Calculated properties

third transition state in the aqueous cleavage of the Hf-N bond of Hf(NH2)3-NHHf(NH2)3 (a cluster model of a nitrogen-rich nitride of Hf) by H2O2 (keeping its O-O bond), 3 further explicit waters, etchant at 1 mol/L, a path on which the metal first binds the new group; at this point: Hf-N breaks by ωB97M-V/SMD//B3LYP-D4 => Hf-N Wiberg bond order (bond to the leaving group) 0.08, intrinsic atomic orbital charge on the central Hf 1.60 e, intrinsic atomic orbital charge on the leaving N -0.99 e